First-principles data

Formula	Case	Method	Remark	Minimum eigenvalue of the total (electronic + ionic) dielectric tensor	Intermediate principal static dielectric constant	Largest principal static dielectric constant
(Na, F) co-substituted perovskite SrTiO3 (1 Na on Sr sites and 1 F on O sites per 8 formula units)	stress-free monoclinic cell (Cm), most stable ordering examined, a ≤ b ≤ c in pseudocubic notation, constant-strain values for one domain at 0 K	LDA	the same calculation in r2SCAN+rVV10 missed its lab check; a very soft mode makes the permittivity uncertain along one axis; functionals disagree over twofold along one direction; the cell is polar, so this may be a frozen ferroelectric's response; omits the quantum motion that keeps real SrTiO3 non-polar	107	211	670
RP-structured Sr3Zr2O7	(001) film at -2% biaxial strain, space group Cmc21, the ideal Ruddlesden-Popper cell's axes a ≤ b, single domain at 0 K and fixed strain	LDA	not checked against measurements	19.1	27.4	31.5
rutile-structured TiO2 with Ti-site Si substitution (1 in 8 f.u.)	single-domain (101) thin film with in-plane lattice fixed to that of IrO2, P-1 structure, axes as in undistorted rutile, 0 K, constant-strain conditions	r2SCAN+rVV10 with PBEsol's Born charges and ε∞	this method missed its lab check; undoped rutile TiO2 comes out much too soft	76.9	99.5	127
(001)-oriented TiO2/SiO2 superlattice in the rutile structure	3 and 1 cation planes in turn, stress-free, space group Amm2, the ideal rutile cell's axes a ≤ b, single domain at 0 K and fixed strain	LDA	the same calculation in r2SCAN+rVV10 missed its lab check; the cell is polar, so this may be a frozen ferroelectric's response; undoped rutile TiO2 comes out much too soft	39.6	41.0	85.2
(110)-oriented TiO2/SiO2 superlattice in the rutile structure	2 and 2 cation planes in turn, stress-free, space group Pmma, the ideal rutile cell's axes a ≤ b, single domain at 0 K and fixed strain	r2SCAN+rVV10 with PBEsol's Born charges and ε∞	this method missed its lab check; functionals disagree on whether it's polar; undoped rutile TiO2 comes out much too soft	23.4	47.4	404
rutile TiO2	film orientation: (111), biaxial strain: +0.5%, SG: C2/m, axes: ideal rutile cell, a ≤ b, T: 0 K, single domain, constant strain	LDA	the same calculation in r2SCAN+rVV10 missed its lab check; undoped rutile TiO2 comes out much too soft	198	286	454
rutile TiO2 with 1 Y for Ti and 1 interstitial Li in 8 formula units	lowest arrangement found, stress-free, space group P1, the ideal rutile cell's axes a ≤ b, single domain at 0 K and fixed strain	LDA	the same calculation in r2SCAN+rVV10 missed its lab check; the cell is polar, so this may be a frozen ferroelectric's response; undoped rutile TiO2 comes out much too soft	24.4	70.0	77.8
rutile TiO2 supercell (8 formula units) containing 1 oxygen vacancy and 2 Y substituting for Ti	lowest-energy configuration found, (110) film under -2% biaxial strain, space group P1, ideal rutile axes with a ≤ b, single domain, constant strain, 0 K	r2SCAN+rVV10 with PBEsol's Born charges and ε∞	this method missed its lab check; a very soft mode makes the permittivity uncertain normal to the film; for one orientation of the dopants; the cell is polar, so this may be a frozen ferroelectric's response; undoped rutile TiO2 comes out much too soft	14.5	37.5	42.2